formula & case & theory & remark & result \\
\hline
clean GaAs(110) & intact adsorbed HCOOH, surface concentration Γ = 0.74 nm⁻² & r2SCAN on r2SCAN+rVV10 geometries & - & ΔE_vac (adsorbate-covered minus adsorbate-free surface) -0.42 eV \\
F-terminated α-cristobalite SiO2(101) (4.9 F/nm²) & C atom (in C2H6N; bonded to 3 H and N; one of 2 alike) of reacted Zr(NMe2)4 (split into C6H18FN3Zr (with F from the slab, on O and Si) and C2H6N (on Si)), surface concentration Γ = 0.61 nm⁻² & r2SCAN+rVV10 & other products may be lower & minimum bond distance r_min(C–H) 1.09 Å; maximum C–H bond length 1.10 Å; carbon–nitrogen bond length 1.46 Å; height z (z = 0 at the top heavy atom of the adsorbate-free surface) 0.6 Å \\
SiH* → H* + Si* on Rh(100) & - & harmonic transition-state theory on RPBE//rev-vdW-DF2 & the saddle is mainly another motion than the bond's breaking & log10(kf/s⁻¹) at 200 °C 7.0; log10(kf/s⁻¹) at 300 °C 8.1; log10(kf/s⁻¹) at 400 °C 8.9; log10 of the reverse rate constant in s⁻¹ at 300 °C, per site at unit coverages 6.8 \\
slab of AlN(10-10) with one OH adsorbed at each top-layer Al site and one H at each top-layer N site & etch step *NH + HBr(g) → Br (held as an anion, near the surface but with no covalent bond to it) + *NH-H (HBr splitting its H-Br bond), 0.93 nm² supercell & RPBE//r2SCAN+rVV10 & not checked against measurements; other bonds change too; the surface is metastable, as it has a lower form & relative energy of the product (separated reactants = 0) -0.23 eV \\
substrate-free film of 8 cation planes cut parallel to (100) from a halite-type GaN crystal (Fm-3m) & 2×2 surface unit cell, area 36 Å², H2O adsorbed on both sides, 2 on each & r2SCAN+rVV10 & not checked against measurements; it may have no barrier to the lower form; only metastable & energy relative to bulk wurtzite (P63mc) and isolated H2O at 0 K 704.5 meV per cation; ΔE above the lowest-energy configuration found for the same film 400 meV per cation \\
splitting of CH3CH* into CH3* and CH* on the NiAl(100) surface with aluminum as the outermost layer & - & harmonic transition-state theory on optB88-vdW//rev-vdW-DF2 & the same calculation in rev-vdW-DF2 missed its lab check on barriers & log10(kf/s⁻¹) at 200 °C -6.6; log10(kf/s⁻¹) at 300 °C -3.1; log10(kf/s⁻¹) at 400 °C -0.6; log10 of the reverse rate constant in s⁻¹ at 300 °C, per site at unit coverages -8.9 \\
Ag substituting for Cu at the Σ5 (310)[001] symmetric tilt grain boundary in θ-CuAl2 & with 2.2 solute atoms per square nanometre & r2SCAN & may include another fault beside the boundary & minimum Ag-Cu distance 2.40 Å; minimum Ag-Al distance 2.63 Å; Ag solute Bader net charge -1.91 e; GB expansion along the plane normal, referenced to the clean GB 0.10 Å \\
regular Si-N bond near the interface of Si3N4 on the polar faces of Al0.25Ga0.75N & 1.1 Å into the amorphous Si3N4 from interface 2, the N face, (000-1), of Al0.25Ga0.75N against Si3N4, total charge 0, reaction: among the atoms of Si-N + a free H atom, a step that forms N-H & HISS & one path at one site in one model; a more direct path may be much lower; an end point may not be fully relaxed; the start is hardly a minimum; the climb out of an intermediate well exceeds this barrier; more than one step, with one saddle converged; not checked against measurements & forward barrier height 0.02 eV \\
non-crystalline Ga-Zn oxide of metal composition Ga:Zn = 5:1 & Ga atom (bonded to 4 O at 1.80 to 1.92 Å), no defects, quench #6 & LAK on r2SCAN geometries & such values missed their lab check; a learned potential made the glass & C_Q(⁷¹Ga) -28.5 MHz \\
β-Si3N4(0001) with 6.0 NH2 and 6.0 NH per nm² & N atom (in C8H20N3W; bonded to C and W; one of 2 alike) of the adsorbed product of the step N-W(NtBu)2(NMe2)* + NH3 → N-W(NtBu)2(NH2)* + HNMe2 (earlier: W(NtBu)2(NMe2)2 binds at N-H and loses NMe2 as HNMe2), coverage 0.67 per nm² & PBEsol ΔSCF on r2SCAN+rVV10 geometries & its lab check passed, but had no case like this; the product may have lower forms & EB(N 1s) (adsorbate-free surface E_vac = 0, calibrated to one experimental line) 401.32 eV; N 1s CLS relative to the substrate component 0.77 eV \\
non-crystalline In-Ga oxide of metal composition In:Ga = 2:1 & Ga atom (bonded to 4 O at 1.78 to 1.91 Å), no defects, quench #7 & LAK on r2SCAN geometries & such values missed their lab check; a learned potential made the glass & C_Q(⁷¹Ga) -23.7 MHz \\
clean RuAl(110) & surface Al atom (bonded to 6 Ru and 4 Al, and to 2 C of the adsorbate; 0.2 Å below the adsorbate-free surface's top heavy atom) beside intact adsorbed (benzene)(1,3-cyclohexadiene)ruthenium, surface concentration Γ = 1.00 nm⁻² & r2SCAN+rVV10 & partly dissociated, with a bond stretched by over 18%; at best metastable, as a reacted form is lower & minimum bond distance r_min(Al–Ru) 2.45 Å; maximum Al–Ru bond length 2.59 Å; shortest Al–Al bond 2.85 Å; largest bond length d(Al–Al) 2.95 Å; shortest surface–adsorbate Al–C distance 2.22 Å; d_max(Al–C) to the adsorbate 2.24 Å \\
reaction HCOOH* → HCO* + OH* on Ru(10-15) precovered with 2.4 Me-amd per nm² & 1.69 nm² cell, Me-amd: N,N'-dimethylacetamidinate & r2SCAN+rVV10//rev-vdW-DF2 & the same calculation in rev-vdW-DF2 missed its lab check on clean surfaces' barriers; the clean surface's cell may differ in width & ΔEa,app (covered − clean), with gas-phase reference states 0.33 eV \\
hydroxylated (0001) surface of wurtzite ZnO with 5.6 bridging OH groups per nm² & surface Zn atom (bonded to 4 O; 1.4 Å below the adsorbate-free surface's top heavy atom) beside intact adsorbed ZnEt2, surface concentration Γ = 0.92 nm⁻² & HSE06 ΔSCF on r2SCAN+rVV10 geometries & its lab check passed, but had no case like this; the slab has an unscreened polarization field; the slab's own field lowers the top's lines by roughly 0.2 eV against the substrate's; at best metastable, as a reacted form is lower; a bond of the surface opens & Zn 2p3/2 CLS relative to the substrate component 0.53 eV \\
single Al adatom at a square-microfacet (A-type) step on the Mg(0001) surface & - & transition-state theory on RPBE with r2SCAN+rVV10's prefactor & the same calculation in r2SCAN+rVV10 missed its lab check on barriers; the adatom is metastable, as it's lower once it enters or rearranges the surface & single-path hop rate of a step-attached adatom along the step foot at 25 °C 89000 s⁻¹; single-path hop rate of a step-attached adatom along the step foot at 100 °C 3.3e+06 s⁻¹; single-path hop rate of a step-attached adatom along the step foot at 250 °C 2e+08 s⁻¹; single-path hop rate of a step-attached adatom along the step foot at 400 °C 1.9e+09 s⁻¹ \\
bare Mo(110) & gain peak (mostly the symmetric C-H stretch of CH3 bonded to In) in the infrared difference spectrum (after less before, reacting groups only, field normal to the surface, 20 cm-1 line width) of the step InMe3 → InMe2* + Me*, 1.1 nm² cell & r2SCAN+rVV10 & not checked against measurements; the product may have lower forms & IR intensity gain per cell, expressed as a single line of equal peak height 11 km/mol \\
amorphous InGaZnO_x (In/Ga/Zn molar ratio 3/2/1) & Ga atom (bonded to 4 O; 3.32 Å from the defect) at an O vacancy holding one H (charge -1; as H on metal; the missing O was bonded to 2 In, 1 Ga and 1 Zn; nearest metals Zn at 1.8 Å, Ga at 2.0 Å, In at 2.2 Å, In at 2.6 Å and In at 3.3 Å) & r2SCAN & not checked against measurements; a learned potential made the glass; it may ionize in a larger cell; metals trap two of the electrons, and in HSE06 such forms are almost never as stable as charge +1; includes a lasting rearrangement of the glass; without the cell's charged background, about 0.2 eV higher per unit of positive charge; with the core hole its sign may differ & initial-state Ga 1s core-level binding energy shift relative to the Ga average in the defect-free film -0.08 eV; ΔEB(Ga 1s, initial state) with respect to the same site in the defect-free cell 0.02 eV \\
monoclinic ZrO2 & H interstitial defect complexed with substitutional Y on the Zr site, charge -1, spin 1/2, about C1 symmetry, nucleus: H with 1 O at 0.98 Å and 1 Zr at 2.35 Å, part of the defect, 2.35 Å from the atom with the most spin & HSE06 & this charge is never the stable one & weakest principal component of the ¹H hyperfine interaction 4.66 MHz; ¹H principal hyperfine coupling constant (intermediate in magnitude) 5.64 MHz; largest-magnitude principal value of the ¹H hyperfine tensor 12.5 MHz \\
an extra Cl atom in amorphous Ta50Si20N30 & mean over cells, without zero-point energy & r2SCAN & not checked against measurements; a lower path may have been missed; the chain of hops may not join up in DFT; for H in metallic glasses such barriers are mostly above the measured ones; a learned potential made the glass & per-atom permeation barrier relative to gaseous Cl2 3.95 eV \\
Si–N bond-breaking reaction of Si(NH2)F2-N(SiH3)2 (a cluster representing silicon nitride) with HF and HCl in water & 1 M pre-complexed etchant, +3 explicit H2O, associative route & B3LYP-D4/C-PCM & this method missed its lab check; a structure keeps a stray imaginary mode; probably overstates the barrier, as another protonated group would leave first; ωB97M-V's Si-N barriers are far below those from measured etch rates & Gibbs energy change at 25 °C on going from the structure at the foot of the ωB97M-V barrier to the one at its top 26.3 kJ/mol \\
initial intermediate formed as H3PO4 with H3O⁺ breaks the Si-N bond of the silicon nitride model cluster Si(NH2)F2-NHSiH3 in aqueous solution & 3 further explicit waters, etchant at 1 mol/L, its parts already together, associative path; at this point: adduct & ωB97M-V/SMD//B3LYP-D4 & - & Wiberg bond order between the central Si and the leaving N 0.82; IAO charge on the central Si atom 1.92 e; IAO charge q(N) of the leaving atom -1.19 e; bond order (Wiberg) of the new Si–O linkage 0.53 \\
substitutional Zn on an Hf site near the amorphous HfO2/amorphous InGa3Zn2O8 interface & d = 1.3 Å from interface 2 into a-HfO2, local coordination 6 × O & HISS & one site in one model; a metastable level in HSE06; not converged with the cell's size; the same calculation in HSE06 missed its lab check & E(-1/-2) − EV, with EV of amorphous InGa3Zn2O8 1.84 eV \\
Ti_i in amorphous ZrB2 & starting positions at the largest voids, after relaxation, mean over sites & PBEsol on r2SCAN geometries & not checked against measurements; a learned potential made the glass & E_sol vs. bulk Ti -0.17 eV \\
(CH3)3CNH2* → CH3C(CH2)(CH3)NH2* + H* on Ir(111) precovered with 7.8 NH/nm² & 1.03 nm² surface supercell & harmonic transition-state theory on r2SCAN+rVV10//rev-vdW-DF2 & the same calculation in rev-vdW-DF2 missed its lab check on clean surfaces' barriers; the layer has a lower arrangement that the search missed; the barrier may be too high, as the path starts above the reactants' lowest state; the layer rearranges into a higher form than its reference, and a lower one may exist; may be too fast, as any rise to the separated fragments isn't counted & log10(kf/s⁻¹) at 200 °C -2.1; log10(kf/s⁻¹) at 300 °C 0.4; log10(kf/s⁻¹) at 400 °C 2.1; log10 of the reactive uptake coefficient at 300 °C, excluding site blocking by the layer -10.4 \\
N on O's site near the interface of amorphous HfO2 on amorphous InGaZn4O7 & 2.8 Å into the amorphous HfO2 from interface 2, at a site bonded to 3 Hf + 1 Zn & HSE06 & one site in one model; includes a wider rearrangement of the stack; not converged with the cell's size; this method missed its lab check; includes rebonding & mass-weighted atomic displacement on charge capture or emission, ΔQ (+5/+2) 26.6 amu^½ Å \\
transition state of the gas-phase abstraction Cu(Me-amd) + O → Cu(CH3NC(CH2)NCH3) + OH & triplet path; Me-amd: N,N'-dimethylacetamidinate & ωB97X-D3(BJ) & - & imaginary frequency magnitude 2044 cm-1; length of the additional Cu-O bond between the two reactants 1.82 Å; Mayer bond order of the additional Cu–O bond between the two reactants 0.86; net Hirshfeld charge on the first reactant moiety 0.44 e; net spin population on the first reactant fragment 1.38 \\
ligand redistribution TaH3Cl2(g) + AlH3(g) → TaH4Cl(g) + AlH2Cl(g) & - & collision-limit rate theory on PBE0-D3(BJ)//ωB97X-D3(BJ) & not checked against measurements; no saddle was found, and the real rate may be far lower; the pair may be trapped as a complex & log10 rate constant (upper bound, cm3 molecule-1 s-1, 100 °C, high-P limit) -15.1; log10 rate constant (upper bound, cm3 molecule-1 s-1, 200 °C, high-P limit) -13.6; log10 rate constant (upper bound, cm3 molecule-1 s-1, 300 °C, high-P limit) -12.6; log10 rate constant (upper bound, cm3 molecule-1 s-1, 400 °C, high-P limit) -12.0 \\
clean p(2×2)-reconstructed Si0.5Ge0.5(100) surface with asymmetric dimers & Sn atom (in C6H18N3Sn; bonded to 3 N, and to Ge of the surface) of reacted Sn(NMe2)4 (split into C6H18N3Sn (on Ge and Si) and C2H6N (on Si)), surface concentration Γ = 0.82 nm⁻² & r2SCAN on r2SCAN+rVV10 geometries & one random arrangement of the alloy; other products may be lower & atoms-in-molecules (AIM) charge on Sn in the ground state 1.47 e; Bader charge on core-ionised Sn, counting the hole's positive charge 1.57 e; number of electrons gained by the adsorbate on core-hole formation from Bader analysis, which overestimates the charge transfer 0.49 \\
amorphous Ga-Zn oxide (Ga:Zn = 1:2) & Ga atom (bonded to 4 O; 2.90 Å from the defect) at an O vacancy holding two H (charge +2; as one H on metal and a hydroxyl; the missing O was bonded to 2 Ga and 1 Zn; nearest metals Ga at 1.9 Å, Ga at 1.9 Å, Ga at 2.9 Å, Zn at 3.0 Å and Zn at 3.3 Å) & HSE06 on r2SCAN geometries & such values missed their lab check; a learned potential made the glass & C_Q(⁷¹Ga) -5.9 MHz \\
pristine tungsten (110) substrate & adsorbed product of the step B2H6 → H* + B2H5* (B2H6 dissociates at its B-H bond), surface concentration Γ = 0.88 nm⁻² & r2SCAN on r2SCAN+rVV10 geometries & the product may have lower forms & work function after adsorption 4.89 eV \\
amorphous InGaZnO_x (In/Ga/Zn molar ratio 5/1/3) & In atom (bonded to 5 O; 3.99 Å from the defect) (the higher in coupling of 2 such) at an O vacancy holding two H (charge 0; as two H on metals; the missing O was bonded to 2 In and 2 Zn; nearest metals In at 2.1 Å, Zn at 2.3 Å, In at 2.4 Å, Zn at 2.6 Å and Zn at 3.7 Å) & LAK on r2SCAN geometries & such values missed their lab check, which had only other elements; a learned potential made the glass; the sign means little, as η is near 1 & indium-115 quadrupolar coupling C_Q 220 MHz \\
O-vacancy defect near the Hf0.5Zr0.5O2(100) (orthorhombic)/Al2O3 (amorphous) interface & 5.9 Å into the orthorhombic Hf0.5Zr0.5O2 from interface 1, total charge 0, reaction: among the atoms of the O vacancy + H2, a step that breaks Zr-H and Hf-H and forms Hf-H & r2SCAN+rVV10 & one path at one site in one model; the start was held apart, and is no minimum; not checked against measurements & energy change from the isolated neutral site and gaseous H2 to the initial state -0.46 eV \\